We ran r²SCAN on CrCo2Ir (space group Cmcm, orthorhombic) and found that its L* is 86, its a* coordinate in CIELAB color space is 0.00, its b* is -1 and its C* value in CIELAB color space is 1.
We ran r²SCAN on Zr6FeCo5 (space group Cmmm, orthorhombic) and found that its average QTAIM charge of Zr is 1.34 e, its average QTAIM charge of Fe is -1.36 e and its average QTAIM charge of Co is -1.34 e.
When Ti3SeCl7 (space group P3, trigonal) is calculated with r2SCAN+U+rVV10, the elastic stiffness constant C15 is -0.1 GPa.
We ran r²SCAN on Sr2Mg3Ga (space group R-3m, rhombohedral) and found that its elastic stiffness constant C11 is 59.3 GPa, its elastic stiffness constant C12 is 18.5 GPa, its elastic stiffness constant C13 is 15.1 GPa, its elastic stiffness constant C33 is 61.7 GPa, its elastic stiffness constant C44 is 20.7 GPa and its elastic stiffness constant C14 is 4.8 GPa.
When Mg3FeO6 (space group R-3, rhombohedral) is calculated with r2SCAN+U, the incompressibility is 140 GPa.
When TbMn6Sn6 (space group P6/mmm, hexagonal) is calculated with r²SCAN, the shear modulus is 48.3 GPa, the E-modulus is 114 GPa, the transverse contraction ratio is 0.18, the density is 7.79 g/cm3, the modulus of hydrostatic compression is 59.0 GPa and the universal anisotropy factor A_U is 0.05.
We ran r²SCAN on La(OH)2F (space group P21/m, monoclinic) and found that its minimum oxygen–hydrogen bond distance d_min is 0.96 Å and its minimum lanthanum–fluorine bond distance d_min is 2.48 Å.
We ran r2SCAN+rVV10 on CsK2TlBr6 (space group R3, rhombohedral) and found that its electron effective mass is 1.80 m_e.
When LaAg3F12 (space group R-3c) is calculated with r²SCAN, the 2p orbital population per F atom (occupied states) is 5.5 and the mean energy of the filled fluorine 2p states measured from the valence band edge is -1.99 eV.
When Sr2PtAl7 (space group P-4m2) is calculated with r²SCAN, the total DOS at the Fermi energy calculated with SOC is 0.34 per eV per atom.
When NbIrAl2 (space group P4/mmm, tetragonal) is calculated with r²SCAN, the ε_2^inter(3 eV) is 15 and the ε_2^inter(5 eV) is 6.9.
We ran r²SCAN on ZrIr6Si4 (space group P-6m2, hexagonal) and found that its ε_2^inter(3 eV) is 18 and its ε_2^inter(5 eV) is 11.
We ran r²SCAN on Ca2PbHfO6 (space group P21/c) and found that its minimum hafnium–oxygen bond distance d_min is 2.07 Å, its minimum lead–oxygen bond distance d_min is 2.16 Å and its minimum calcium–oxygen bond distance d_min is 2.32 Å.
We ran r²SCAN on CaY2Ni9 (space group R3m, rhombohedral) and found that its average QTAIM charge of Ca is 1.23 e, its average QTAIM charge of Y is 1.63 e and its average QTAIM charge of Ni is -0.50 e.
When La2ScAu3Al4 (space group P-4m2, tetragonal) is calculated with r²SCAN, the DOS at the Fermi level is 0.65 per eV per atom.
We ran r2SCAN+rVV10 shifted to the HSE06 gap on C13H14N2O5S (space group P-1, triclinic) and found that its direct optical absorption onset E_onset at 1 μm⁻¹ is 3.42 eV, its calculated absorption edge offset above E_g is 0.05 eV, its direct optical absorption onset E_onset at 10 μm⁻¹ is 3.48 eV, its direct optical absorption coefficient α at λ = 589 nm is 0.00 per μm and its ideal PCE at 0.5 μm absorber thickness (direct transitions only) is 1.6 %.